{"formula": "Mn3Al9P", "sg": "P6_3/mmc", "xc": "PBE", "mean atomic volume [A^3/atom]": 14}
{"formula": "Ga4NPAs2", "sg": "I-4", "case": "(001) biaxial strain, ε = -1%", "xc": "GFN1-xTB (tight binding)", "mean atomic volume [A^3/atom]": 20}